rhombohedral Ba3Cd3SbAs2H3 (R3), on the lattice of Ba3Mg3SbAs2H3
functional: HSEsol
computed smallest direct gap: 1.855 eV

hexagonal LuSeF (P63/mmc)
functional: DD-r2SCANH
computed smallest direct gap: 3.296 eV

orthorhombic strontium pyrotantalate (Sr2Ta2O7) (Cmcm), +1.12% shear strain between [100] and [001]
functional: RS-DDH
computed smallest direct gap: 5.165 eV
experiment: unstrained Sr2Ta2O7 (Cmcm): band gap = 4.5 eV

rhombohedral Sc2InGaN4 (R3m), +2.4% uniaxial strain along [0001]
functional: DD-r2SCANH
computed smallest direct gap: 2.386 eV